Computed values

[r2SCAN meta-GGA] CaIr₂Si₂ (P4/nmm): Ca 3d projected DOS at the Fermi level (states/eV per Ca atom) = 0.33, Ir 5d projected DOS at the Fermi level (states/eV per Ir atom) = 0.37, Si 3p projected DOS at the Fermi level (states/eV per Si atom) = 0.34
[r2SCAN meta-GGA] Ce(AsO₄)Br (C2/m): average Bader volume per Ce atom = 16.0 Å^3, average Bader volume per As atom = 7.7 Å^3, average Bader volume per O atom = 15.4 Å^3, average Bader volume per Br atom = 33.0 Å^3
[r2SCAN+rVV10] Y₄SeS₅ (Immm): effective hole mass along the crystallographic c axis = 0.33 m₀, hole eff. mass (a direction) = 0.79 m₀, hole eff. mass (b direction) = 5.5 m₀
[r2SCAN meta-GGA] IrCu₄Zn (Cmmm): imaginary part of the dielectric constant due to interband transitions at 0.5 eV = 51, imaginary part of the dielectric constant due to interband transitions at 0.75 eV = 36, imaginary part of the dielectric constant due to interband transitions at 1 eV = 32, imaginary part of the dielectric constant due to interband transitions at 1.25 eV = 30, imaginary part of the dielectric constant due to interband transitions at 1.5 eV = 26, imaginary part of the dielectric constant due to interband transitions at 2 eV = 25